Calculated properties

We ran r2SCAN with HSE06 band edges on nickel at an interstitial site in hafnium oxide (Pca2₁) (at the chemical-potential limit giving the lowest formation energy, Δμ(Ni) = 0 eV (elemental reference)) (remark: a lower state may be missing; not checked against measurements) and found that its formation energy with the Fermi level at midgap is 3.21 eV. When [Ag(CN)₂]− in water (linear, singlet, ligand bound by 2 C; ligand, in any protonation state: cyanide) is calculated with B3LYP-D4/C-PCM with no outer waters, the zero-point energy correction is 38.9 kJ/mol and the coordination number of the Ag center is 2. When the reaction Al-N + NH3 → Al-NH2 + H-N of one molecule with one Al-N bond in amorphous AlN (at one 2.06 Å bond picked as typical, with the attacked Al bonded to 4 N, and the leaving N to 5 Al at angles of 90°, 96°, 110° and 154° to the bond, in the product) is calculated with r2SCAN+rVV10 (remark: a learned potential made the glass; other bonds change too; the molecule falls apart with no barrier), the atoms-in-molecules (AIM) charge on the Al undergoing attack is 2.40 e, the atoms-in-molecules (AIM) net charge of the leaving nitrogen is -1.96 e, the Bader charge q of the N from the incoming molecule is -1.66 e and the net atomic charge of the transferred H from Bader analysis is 0.32 e. We ran HSE06 (partly with r2SCAN force constants) + T-matrix on gallium-site tantalum in α-gallium oxide (defect charge of +2) (remark: not checked against measurements; the defect's scattering is probably a little low; a weak resonance can come from the cell's size) and found that its resonant frequency of phonon–defect scattering is 2.7 THz. We ran r2SCAN+rVV10 on a single Ru adatom on one layer of pseudomorphic Rh on Ir(111) (remark: the added element's arrangement is assumed) and found that its nearest Rh neighbor distance at the minimum-energy binding site is 2.45 Å, its height above the topmost atom of the clean surface at the most stable adsorption site is 1.86 Å, its net atomic charge from Bader analysis at the most stable site is 0.25 e and its absolute Hirshfeld spin moment of the adatom at its most stable site is 2.58 μ_B. When interstitial H near the pseudomorphic Al₀.₂₅Ga₀.₇₅N/GaN(0001) interface (2.7 Å into the GaN from interface 1, the Ga face, (0001), of GaN against Al0.25Ga0.75N, bonded to 1 Ga + 1 N at charge +1, bonded to 3 Ga at charge -1) is calculated with TASK (remark: one site in one model; a metastable level in HSE06; the same calculation in HSE06 missed its lab check), the ε(0/-1) − E_VBM, GaN is 1.47 eV. When an ordered monolayer of the alkene C6H12 (Si-H* + R-CH=CH2 → Si-CH2CH2R*, R = butyl) on Si(100)-(2×1), with one H on each dimer atom (3.38 molecules per nm², 2 per cell) is calculated with r2SCAN+rVV10 on rev-vdW-DF2 geometries (remark: this kind of calculation missed its lab check; such changes were mostly too negative), the work function change upon coating (vacuum level shift, no band bending) is -0.70 eV. We ran ωB97X-D3(BJ) on the complex of RhF₅ with SiH₃F produced in the gas-phase abstraction reaction between RhF₆ and SiH₃ (spin triplet) and found that its ΔS(298 K, 1 bar) relative to separated reactants is -129.3 J/(mol K), its q_Hirshfeld (first reactant fragment) is -0.29 e and its fragment spin population of reactant 1 is 2.00. We ran scalar-relativistic r2SCAN on the Li–N pair (neutral atoms, isolated) (lowest-lying electronic state obtained) and found that its HOMO energy at 0.25 Å is -11.54 eV, its HOMO energy at 0.3 Å is -11.27 eV, its HOMO energy at 0.35 Å is -10.97 eV, its HOMO energy at 0.4 Å is -10.65 eV, its HOMO energy at 0.45 Å is -10.29 eV and its HOMO energy at 0.5 Å is -9.92 eV. We ran PBE0-D3(BJ)//ωB97X-D3(BJ) on gaseous Ga(tBu)3 (name: tris(tert-butyl)gallium) (remark: not checked against measurements) and found that its adiabatic IE is 7.03 eV, its electron affinity E(optimized neutral) − E(optimized anion) is 0.32 eV and its vertical detachment energy (VDE) of the anion is 0.94 eV. We ran r2SCAN+rVV10 on the band of the Si-O stretch of OH bonded to Hf and Si (mixed with the motion of the slab's own bonds; one mode per cell) at the reacting site before the step O-HfCl3* + NH3 → O-HfCl2(NH2)* + HCl (earlier: HfCl4 binds at O-H and loses Cl as HCl) on hydroxylated (101) face of α-cristobalite SiO₂ with 4.9 OH nm⁻² present as single silanols (1.6 nm² per periodic cell) (remark: not checked against measurements; less sure, as it couples to atoms that were held) and found that its infrared intensity per cell for polarization perpendicular to the surface is 48 km/mol. When the breaking of the Si–O linkage by the HF₂⁻ ion in water for phosphosilicate glass modeled as the SiF₃-OPO(OH)₂ cluster (3 additional explicit water molecules, 1 M etchant, associative mechanism) is calculated with LC-ωPBE-D3(BJ)/SMD//B3LYP-D4 (remark: this method missed its lab check), the Gibbs free energy barrier at 25 °C (largest rise from the reactants or any preceding minimum) is 35.9 kJ/mol and the per-bond log10 TST rate (rate in s⁻¹) for 1 M etchant at T = 25 °C is 6.5. When Y in place of Hf paired with a vacancy of O at the 180° domain wall on (100) in polar orthorhombic (Pca21) HfO2 (with the tetragonal pattern reversed and the polar layers in register, charge +1, defect at (0, 0, 0) and (0.25, -0.25, -0.25) of the non-polar parent's cell, 3-fold O site, one defect per 51 Å² of wall) is calculated with r2SCAN+rVV10 (remark: not checked against measurements; the defect changes its form as the wall passes; a layer can be half reversed, so the wall's places are only nominal; the wall slides freely from some places; the wall is held partway through a step, so it depends on the defects' spacing; uncorrected for its images' field, which can attract the wall), the trapping energy of the defect at the domain wall, positive if attractive is 0.961 eV. When pseudomorphic V/TiN(111) with 1.0 ML of O substituting for the next N layer is calculated with r2SCAN+rVV10, the minor principal misfit strain against its own bcc (110) (+ tensile, − compressive) is 0.4 %, the larger principal misfit strain relative to its own bcc (110) (tensile positive) is 23.0 % and the coherency strain relative to fcc (111) with the same volume per atom (tensile positive) is 12.7 %. When a vacancy of Ga in CuAu-I ordered InGaAs2 (P-4m2) (In and Ga in alternate (001) planes (the real alloy is mostly random), charge -3, atom: As with 1 Ga at 2.43 Å and 2 In at 2.60 Å, 2.2 Å from the defect) is calculated with DFT-r2SCAN, the net Bader charge on As in the ground state is -0.53 e and the As Bader charge variation ΔQ with respect to the perfect lattice is 0.16 e. When tetragonal (P42/nmc) Hf0.5Zr0.5O2 with Se on 3.12% of the anion sites (zero stress, one Hf₁₆Zr₁₆O₆₂Se₂ special quasirandom structure (SQS)) is calculated with DFT-r2SCAN (remark: the same calculation in r2SCAN+rVV10 missed its lab check; the tetragonal cell is distorted, and is tetragonal only on average; functionals disagree widely), the average low-frequency dielectric constant at constant strain is 41.8, the lowest principal low-frequency permittivity at constant strain, electronic plus ionic is 20.1, the intermediate principal value of the clamped static dielectric tensor is 31.5 and the largest principal low-frequency dielectric constant, clamped (fixed strain) is 73.9.